We ran r2SCAN+rVV10 on the reaction O-SiH(NMe2)2* + tBuOH → O-SiH(NMe2)(OtBu)* + HNMe2 (co-reactant's ligand exchange; following O-H* + SiH(NMe2)3 → O-SiH(NMe2)2* + HNMe2; the grafted Si is bonded to one O of the surface) on α-cristobalite SiO2(101) with 4.9 single silanols per nm² (1.63 nm² cell) (remark: not checked against measurements) and found that its reactant E_ad (negative for exothermic adsorption) is -0.89 eV, its ΔE_rxn (separated reactants → separated products) is -0.44 eV, its final-state energy with the by-product desorbed, referenced to the isolated reactants (best site found) is -0.63 eV, its reaction energy from isolated reactants to adsorbed products (before desorption) is -0.85 eV and its energy cost of releasing the product molecule from the surface into the gas phase is 0.41 eV.